Calculated properties

imidazole adsorbed on α-cristobalite SiO2(101) with 2.4 OSiMe3 and 2.4 OH per nm², molecularly adsorbed at 0.61 per nm² by ωB97M-V//r2SCAN+rVV10 (remark: not checked against measurements; one of several forms of this termination) -> adsorption energy (negative if bound) -0.89 eV
NH2 adsorbed on Si(100)-(2×1), with one Cl on each dimer atom, coverage 0.85 per nm², intact by r2SCAN+rVV10 (remark: not checked against measurements; at best metastable, as a reacted form is lower in r2SCAN+rVV10; a bond of the surface opens) -> adsorption energy (negative if bound) -1.74 eV
BH3(ads) on bare monoclinic-phase HfO2(-111), molecularly adsorbed at 0.76 per nm² by r2SCAN+rVV10 (remark: not checked against measurements; counts from the monomer, though the vapour can be largely dimers) -> adsorption energy (negative if bound) -2.40 eV
Al(NMe2)3 adsorbed on bare α-Al2O3(0001), molecularly adsorbed at 0.73 per nm² by ωB97M-V//r2SCAN+rVV10 (remark: not checked against measurements; partly dissociated, with a bond stretched by over 18%; counts from the monomer, though the vapour can be largely dimers) -> adsorption energy (negative if bound) -6.66 eV
SiCl3N(CH3)2 on MnP-type RhSi(011), Si-terminated, in the b < a < c axis setting by optB88-vdW//rev-vdW-DF2 (remark: the same calculation in rev-vdW-DF2 missed its lab check) -> adsorption energy (negative if bound) -1.11 eV, formation energy (against CH4(g), NH3(g), SiH4(g), HCl(g) and H2(g)) -2.32 eV
Sn(NMe2)4 adsorbed on β-Si3N4(0001) with 6.0 OH and 6.0 NH per nm², molecularly adsorbed at 0.67 per nm² by rev-vdW-DF2//r2SCAN+rVV10 (remark: not checked against measurements; the surface is metastable, as it has a lower form) -> adsorption energy (negative if bound) -1.18 eV
BH2OC(CF3)(CHC(CF3)(O)) on the (0001) surface of ruthenium by optB88-vdW//rev-vdW-DF2 (remark: the same calculation in rev-vdW-DF2 missed its lab check) -> adsorption energy (negative if bound) -3.05 eV, formation energy (against BH3(g), H2O(g), CH4(g), HF(g) and H2(g)) 4.93 eV
AlMe3 adsorbed on Cu(100), with half a layer of Cl in fourfold hollows (c(2×2)), molecularly adsorbed at 0.99 per nm² by rev-vdW-DF2 (remark: not checked against measurements; counts from the monomer, though the vapour can be largely dimers) -> adsorption energy (negative if bound) -0.46 eV
HF adsorbed on the Si/Ti termination of Ti5Si3(0001) by optB88-vdW//rev-vdW-DF2 (remark: the same calculation in rev-vdW-DF2 missed its lab check; the program warned about an electronic state) -> adsorption energy (negative if bound) -0.55 eV
WF6 adsorbed on Si0.5Ge0.5(100)-(2×1), with one H on each dimer atom, coverage 0.82 per nm², intact by RPBE-D3//r2SCAN+rVV10 (remark: not checked against measurements; the gap nearly closes, so it's sensitive to the cell and method; one random arrangement of the alloy) -> adsorption energy (negative if bound) -0.38 eV
AlCl3 adsorbed on bare InP(110), coverage 0.68 per nm², intact by RPBE-D3//r2SCAN+rVV10 (remark: the same calculation in r2SCAN+rVV10 missed its lab check; counts from the monomer, though the vapour can be largely dimers) -> adsorption energy (negative if bound) -2.03 eV
TMA/Mo(110) (clean surface), molecularly adsorbed at 0.89 per nm² by vdW-DF2 (remark: the same calculation in r2SCAN+rVV10 missed its lab check; counts from the monomer, though the vapour can be largely dimers; at best metastable, as a reacted form is lower in r2SCAN+rVV10) -> adsorption energy (negative if bound) -0.84 eV
InCl3 on wurtzite-type ZnO(10-10) bearing 3.0 singly coordinated OH, 3.0 bridging OH and 3.0 molecular H2O per nm², molecularly adsorbed at 0.75 per nm² by ωB97M-V//r2SCAN+rVV10 (remark: not checked against measurements; counts from the monomer, though the vapour can be largely dimers; a bond of the surface opens) -> adsorption energy (negative if bound) -2.38 eV
TiCl4 adsorbed on bare Ge(111), with adatoms and rest atoms (2×2), coverage 0.60 per nm², intact by HSE06-D3//r2SCAN+rVV10 (remark: the same calculation in r2SCAN+rVV10 missed its lab check; at best metastable, as a reacted form is lower in r2SCAN+rVV10) -> adsorption energy (negative if bound) -1.09 eV
Co(CO)3(NO) on unpassivated C54-TiSi2(001), molecularly adsorbed at 0.64 per nm² by r2SCAN+rVV10 (remark: not checked against measurements; partly dissociated, with a bond stretched by over 18%; the thin slab distorts; the surface is metastable, as it has a lower form; at best metastable, as a reacted form is lower in r2SCAN+rVV10) -> adsorption energy (negative if bound) -4.30 eV
benzene adsorbed on bare NiSi(010), in the setting Pnma, whose b is the shortest axis, coverage 0.89 per nm², intact by vdW-DF2 (remark: not checked against measurements; the thin slab distorts; the surface is metastable, as it has a lower form) -> adsorption energy (negative if bound) 0.10 eV